First-principles data

| compound | space group | case | experiment | method | remark | result |
|---|---|---|---|---|---|---|
| Hf3Ti2N5 | I4/mmm | - | - | GGA-PBEsol | - | lattice parameter along the a axis 3.113 Å; cell parameter along the c axis 22.02 Å; D_calc 10.92 g cm⁻³; mean nearest-neighbor separation 2.171 Å |
| Ti3SSe5 | - | sheet | - | GGA-PBE | - | ionization potential 6.18 eV |
| monoclinic ordered Sn0.375Si0.625 | #15 | - | - | LDA | - | cell volume per atom 24.1 A^3/atom |
| LiZnNbO4 | P4122 | - | - | GLLB-SC | - | direction-averaged hole mass mh (harmonic mean) 2.686 mₑ |
| tetragonal B2S2Te | #109 | - | - | WC | doubtful | direction-averaged hole mass mh (harmonic mean) 0.930 mₑ |
| hexagonal VHfN2 | #174 | - | - | GGA-PBEsol | - | heat of formation -1.39 eV atom⁻¹ |
| orthorhombic AlPS4 | #23 | +2.4% (001) biaxial strain, out-of-plane dimension fixed | - | rev-vdW-DF2 | - | ΔE vs. the undeformed cell 5.522 meV/atom; ⟨σ∥⟩ (tension positive) 1.574 GPa |
| delta′-NbN | #194 | [0001] axis strained uniaxially by +3% | unstrained NbN (phase not stated): band gap = 0 eV (a metal, no gap) | GGA-PBEsol | - | calculated E_gap 0.00 eV |